Calculated properties

compound	system	functional	remark	result
conversion of surface-bound MoOCl4 and AlH3 into surface-bound AlH3Cl and MoOCl3 on Mo(110)	-	harmonic transition-state theory on optB88-vdW//rev-vdW-DF2	the same calculation in rev-vdW-DF2 missed its lab check on barriers; the barrier may be far too high, as the path may not begin at the reactant's lowest pose; only an estimate, as no saddle converged	log10(kf/s⁻¹) at 200 °C, per site at unit coverages 4.7; log10(kf/s⁻¹) at 300 °C, per site at unit coverages 5.9; log10(kf/s⁻¹) at 400 °C, per site at unit coverages 6.8
reaction Ru(tmm)(CO)3* → Ru(CH2C(CH)CH2)(CO)3* + H* on Ru(0001) precovered with 3.8 NH per nm²	1.59 nm² cell, tmm: trimethylenemethane	harmonic transition-state theory on r2SCAN+rVV10//rev-vdW-DF2	the same calculation in rev-vdW-DF2 missed its lab check on clean surfaces' barriers; an adsorbed state may be short-lived; may be too fast, as any rise to the separated fragments isn't counted	log10 k_fwd (s⁻¹) at 200 °C 9.9; log10 k_fwd (s⁻¹) at 300 °C 10.4; log10 k_fwd (s⁻¹) at 400 °C 10.8